Calculated properties

trigonal GaInSb2 in P3m1, No. 156
functional: DFT (PBEsol)
remark: doubtful
arithmetic mean of the Voigt and Reuss shear moduli: 24.14 GPa
aggregate Young's modulus Y (VRH): 61.62 GPa
c11: 79.78 GPa
c12: 30.96 GPa
c13: 23.56 GPa
c33: 98.53 GPa

In3AlGa2Zn3O12 in Cm
functional: SevenNet-l3i5 (machine-learned potential)
arithmetic mean of the Voigt and Reuss shear moduli: 56.26 GPa
aggregate Young's modulus Y (VRH): 150.8 GPa
highest phonon frequency at q = 0 for the cell used in the calculation: 621.9 1/cm
ΔE_mix vs. R3m InGaZnO4 and R3m InAlZnO4: -0.318 meV per atom

trigonal CdHgSeTe in P3m1, No. 156
functional: Stillinger-Weber (force field)
arithmetic mean of the Voigt and Reuss shear moduli: 19.50 GPa
aggregate Young's modulus Y (VRH): 51.36 GPa
c11: 74.47 GPa
c12: 35.43 GPa
c13: 30.78 GPa
c33: 77.20 GPa

V2MoWO8 in P1
functional: MACE-MPA-0 (machine-learned potential)
arithmetic mean of the Voigt and Reuss shear moduli: 72.72 GPa
aggregate Young's modulus Y (VRH): 192.9 GPa
highest phonon frequency at q = 0 for the cell used in the calculation: 689.9 1/cm
Poisson's ratio from the Hill-averaged bulk and shear moduli: 0.327
longitudinal sound velocity v_l (polycrystalline): 6.569 km/s
isotropic aggregate V_S: 3.334 km/s

orthorhombic Al2AsIn5P6 in Imm2, No. 44
functional: DFT (PBE)
arithmetic mean of the Voigt and Reuss shear moduli: 33.99 GPa
aggregate Young's modulus Y (VRH): 86.58 GPa

orthorhombic As2K2Pd in Cmcm, No. 63
functional: PET-OMat-S (machine-learned potential)
arithmetic mean of the Voigt and Reuss shear moduli: 10.81 GPa
aggregate Young's modulus Y (VRH): 27.10 GPa
Poisson's ratio from the Hill-averaged bulk and shear moduli: 0.254
longitudinal sound velocity v_l (polycrystalline): 2.939 km/s
isotropic aggregate V_S: 1.688 km/s
elastic Debye temperature θ_D: 181.1 K

triclinic Hf3O4S2Te2Zr in P1, No. 1
functional: MACE-MPA-0 (machine-learned potential)
arithmetic mean of the Voigt and Reuss shear moduli: 33.75 GPa
aggregate Young's modulus Y (VRH): 92.09 GPa
highest phonon frequency at q = 0 for the cell used in the calculation: 465.4 1/cm
ΔE_mix vs. P21 Zr2O2STe and P21 Hf2O2STe: -3.127 meV per atom
Poisson's ratio from the Hill-averaged bulk and shear moduli: 0.364
longitudinal sound velocity v_l (polycrystalline): 4.356 km/s

monoclinic NbP4TaV2 in Cm, No. 8
functional: SevenNet-l3i5 (machine-learned potential)
arithmetic mean of the Voigt and Reuss shear moduli: 78.23 GPa
aggregate Young's modulus Y (VRH): 202.8 GPa
highest phonon frequency at q = 0 for the cell used in the calculation: 380.1 1/cm
ΔE_mix vs. Cm TaNb3P4 and Cm TaV3P4: 47.49 meV per atom

tetragonal HfO6Sr2Zr in P4/mmm, No. 123
functional: PBE+D3(BJ)
arithmetic mean of the Voigt and Reuss shear moduli: 96.22 GPa
aggregate Young's modulus Y (VRH): 240.8 GPa
c11: 283.0 GPa
c12: 128.4 GPa
c13: 72.56 GPa
c33: 339.2 GPa

orthorhombic SeTeZn2 in Pmn21, No. 31
functional: MACE-MPA-0 (machine-learned potential)
arithmetic mean of the Voigt and Reuss shear moduli: 21.73 GPa
aggregate Young's modulus Y (VRH): 56.78 GPa

Fe2CoNi in P4/mmm
functional: MACE-MPA-0 (machine-learned potential)
remark: doubtful: the cell is unstable against strain in DFT
arithmetic mean of the Voigt and Reuss shear moduli: 59.98 GPa
aggregate Young's modulus Y (VRH): 162.1 GPa
c11: 208.3 GPa
c12: 182.7 GPa
c13: 162.4 GPa
c33: 205.1 GPa

orthorhombic Al2As2In2PSb in Amm2, No. 38
functional: DFT (PBEsol)
arithmetic mean of the Voigt and Reuss shear moduli: 30.39 GPa
aggregate Young's modulus Y (VRH): 78.13 GPa
highest phonon frequency at q = 0 for the cell used in the calculation: 355.7 1/cm
ΔE_mix vs. Amm2 In2Al2P3Sb and Amm2 In2Al2As3Sb: 6.156 meV per atom
Poisson's ratio from the Hill-averaged bulk and shear moduli: 0.286
Vickers hardness (empirical model): 4.588 GPa

monoclinic Fe2Mn3Ni4Pt3 in Pm, No. 6
functional: PET-OMat-S (machine-learned potential)
remark: not the ground state
arithmetic mean of the Voigt and Reuss shear moduli: 109.1 GPa
aggregate Young's modulus Y (VRH): 258.1 GPa
highest phonon frequency at q = 0 for the cell used in the calculation: 264.2 1/cm
ΔE_mix vs. Pm Fe5Pt3Ni4 and Pm Mn5Pt3Ni4: 7.617 meV per atom
Poisson's ratio from the Hill-averaged bulk and shear moduli: 0.183
longitudinal sound velocity v_l (polycrystalline): 4.718 km/s

cubic strontium disilicide
functional: DFT (PBE)
arithmetic mean of the Voigt and Reuss shear moduli: 30.94 GPa
aggregate Young's modulus Y (VRH): 78.93 GPa
c11: 82.36 GPa
c12: 46.67 GPa
c44: 44.73 GPa
Poisson's ratio from the Hill-averaged bulk and shear moduli: 0.275

tetragonal Ge2SiSn in P-4m2, No. 115
functional: r2SCAN meta-GGA
arithmetic mean of the Voigt and Reuss shear moduli: 47.11 GPa
aggregate Young's modulus Y (VRH): 114.7 GPa
ΔE_mix vs. F-43m SiGe and F-43m SnGe: 49.92 meV per atom
Poisson's ratio from the Hill-averaged bulk and shear moduli: 0.217
longitudinal sound velocity v_l (polycrystalline): 5.160 km/s
isotropic aggregate V_S: 3.101 km/s

ZnSiN2 in R3m
functional: MACE-MPA-0 (machine-learned potential)
arithmetic mean of the Voigt and Reuss shear moduli: 86.75 GPa
aggregate Young's modulus Y (VRH): 221.0 GPa
c11: 294.4 GPa
c12: 105.5 GPa
c13: 75.36 GPa
c33: 367.9 GPa

monoclinic Al4N6ScY in Cm, No. 8
functional: MACE-MPA-0 (machine-learned potential)
arithmetic mean of the Voigt and Reuss shear moduli: 104.3 GPa
aggregate Young's modulus Y (VRH): 265.0 GPa
highest phonon frequency at q = 0 for the cell used in the calculation: 723.2 1/cm
ΔE_mix vs. C2/m YSc5N6 and C2/m YAl5N6: 71.29 meV per atom
Poisson's ratio from the Hill-averaged bulk and shear moduli: 0.270
longitudinal sound velocity v_l (polycrystalline): 8.662 km/s

orthorhombic B4HfTi in Immm, No. 71
functional: PET-OMAD-S (machine-learned potential)
arithmetic mean of the Voigt and Reuss shear moduli: 224.2 GPa
aggregate Young's modulus Y (VRH): 510.5 GPa
highest phonon frequency at q = 0 for the cell used in the calculation: 829.1 1/cm
ΔE_mix vs. P6/mmm TiB2 and P6/mmm HfB2: 23.66 meV per atom
Poisson's ratio from the Hill-averaged bulk and shear moduli: 0.139
longitudinal sound velocity v_l (polycrystalline): 8.082 km/s

WMo6 in C2/m
functional: PET-OMAD-S (machine-learned potential)
arithmetic mean of the Voigt and Reuss shear moduli: 96.44 GPa
aggregate Young's modulus Y (VRH): 258.0 GPa
Poisson's ratio from the Hill-averaged bulk and shear moduli: 0.338
longitudinal sound velocity v_l (polycrystalline): 5.795 km/s
isotropic aggregate V_S: 2.870 km/s
elastic Debye temperature θ_D: 385.6 K

cubic Ge8Si7Sn in F-43m, No. 216
functional: r2SCAN meta-GGA
arithmetic mean of the Voigt and Reuss shear moduli: 58.72 GPa
aggregate Young's modulus Y (VRH): 141.2 GPa
c11: 138.6 GPa
c12: 49.49 GPa
c44: 70.66 GPa
Poisson's ratio from the Hill-averaged bulk and shear moduli: 0.203

tetragonal Al2CoRu in P4/mmm, No. 123
functional: PET-MAD-S 1.6 (machine-learned potential)
arithmetic mean of the Voigt and Reuss shear moduli: 133.1 GPa
aggregate Young's modulus Y (VRH): 327.6 GPa
ΔE_mix vs. Pm-3m AlRu and Pm-3m AlCo: -24.76 meV per atom
Poisson's ratio from the Hill-averaged bulk and shear moduli: 0.230
longitudinal sound velocity v_l (polycrystalline): 7.284 km/s
isotropic aggregate V_S: 4.311 km/s

monoclinic InN2Sc in C2/m, No. 12
functional: DFT (PBEsol)
arithmetic mean of the Voigt and Reuss shear moduli: 115.0 GPa
aggregate Young's modulus Y (VRH): 288.3 GPa

Zr4AlPb in P-6m2
functional: SevenNet-0 (machine-learned potential)
arithmetic mean of the Voigt and Reuss shear moduli: 16.43 GPa
aggregate Young's modulus Y (VRH): 46.51 GPa
c11: 119.8 GPa
c12: 101.4 GPa
c13: 53.00 GPa
c33: 169.4 GPa

Y2ScAlN4 in R3m
functional: DFT (PBE)
arithmetic mean of the Voigt and Reuss shear moduli: 101.0 GPa
aggregate Young's modulus Y (VRH): 254.9 GPa
c11: 318.7 GPa
c12: 125.6 GPa
c13: 85.96 GPa

cubic C3Ge5 in P-43m, No. 215
functional: PET-OMAD-S (machine-learned potential)
arithmetic mean of the Voigt and Reuss shear moduli: 87.14 GPa
aggregate Young's modulus Y (VRH): 214.3 GPa
highest phonon frequency at q = 0 for the cell used in the calculation: 621.8 1/cm
mixing energy relative to C and Ge in the Fd-3m structure: 565.0 meV per atom
Poisson's ratio from the Hill-averaged bulk and shear moduli: 0.230
Vickers hardness (empirical model): 13.16 GPa

ZnIn2Se4 in I-4
functional: r2SCAN meta-GGA
arithmetic mean of the Voigt and Reuss shear moduli: 19.30 GPa
aggregate Young's modulus Y (VRH): 48.94 GPa
c11: 49.66 GPa
c12: 29.37 GPa
c13: 26.61 GPa
c33: 51.85 GPa

tetragonal PbS2Sn in P4/mmm, No. 123
functional: DFT (PBEsol)
arithmetic mean of the Voigt and Reuss shear moduli: 32.42 GPa
aggregate Young's modulus Y (VRH): 82.77 GPa
ΔE_mix vs. Fm-3m PbS and Fm-3m SnS: 8.006 meV per atom
Poisson's ratio from the Hill-averaged bulk and shear moduli: 0.277
longitudinal sound velocity v_l (polycrystalline): 3.994 km/s
isotropic aggregate V_S: 2.220 km/s

monoclinic InN3ScY in P2/m, No. 10
functional: DFT (PBEsol)
arithmetic mean of the Voigt and Reuss shear moduli: 108.4 GPa
aggregate Young's modulus Y (VRH): 271.9 GPa
Poisson's ratio from the Hill-averaged bulk and shear moduli: 0.254
longitudinal sound velocity v_l (polycrystalline): 7.208 km/s
isotropic aggregate V_S: 4.138 km/s
elastic Debye temperature θ_D: 586.4 K

trigonal Ga8S3SeTe4 in P3m1, No. 156
functional: PET-OMat-S+D3(BJ) (machine-learned potential)
arithmetic mean of the Voigt and Reuss shear moduli: 17.36 GPa
aggregate Young's modulus Y (VRH): 43.57 GPa
highest phonon frequency at q = 0 for the cell used in the calculation: 306.3 1/cm

monoclinic Ge2Si2TaTi in C2, No. 5
functional: PET-MAD-S 1.6 (machine-learned potential)
arithmetic mean of the Voigt and Reuss shear moduli: 109.1 GPa
aggregate Young's modulus Y (VRH): 261.2 GPa

monoclinic Ge2N4Si in P21/m, No. 11
functional: PET-OMat-S+D3(BJ) (machine-learned potential)
arithmetic mean of the Voigt and Reuss shear moduli: 87.34 GPa
aggregate Young's modulus Y (VRH): 228.2 GPa
ΔE_mix vs. P63/m Ge3N4 and P63/m Si3N4: 8.787 meV per atom

tetragonal FeNi2Pd in I4/mmm, No. 139
functional: EAM (force field)
arithmetic mean of the Voigt and Reuss shear moduli: 48.68 GPa
aggregate Young's modulus Y (VRH): 131.6 GPa
c11: 179.4 GPa
c12: 132.6 GPa
c13: 133.2 GPa
c33: 174.7 GPa